Computed values

PET-MAD-S 1.6 (machine-learned potential) predicts that WMo2 [P-3m1] (-0.5% biaxial strain in the (0001) plane) has a volume of 15.8 Å³ per atom.

PBE gives InSi2TaO8 [I-4m2] a volume of 10.9 Å³ per atom.

PET-OMat-S (machine-learned potential) predicts that SnSi₇ [P4̄m2] has a volume of 22.1 Å³ per atom.

r2SCAN+D3(BJ) gives Al2SeS [P-6m2] (P-6m2 order with 33% unlike pairs) a volume of 23.2 Å³ per atom.